Q: What does DFT-r2SCAN give for an O atom (bonded to 2 In and 1 Ga; to 3 In and 1 Ga without the defect; 3.11 Å from the defect) at an O vacancy (charge 0; the missing O was bonded to 2 In and 1 Ga; nearest metals In at 1.7 Å, In at 1.8 Å, Ga at 2.4 Å, Ga at 3.5 Å and In at 3.7 Å) in amorphous InGaZnO<sub>4</sub> cooled from the melt at 270 K/ps (remark: not checked against measurements; a learned potential made the glass; includes a lasting rearrangement of the glass; with the core hole its sign may differ)?
A: The initial-state oxygen 1s core-electron binding energy minus its mean value in the film without defects is 0.10 eV and the O 1s binding energy shift in the initial-state approximation, relative to the same atom without the defect is 0.07 eV.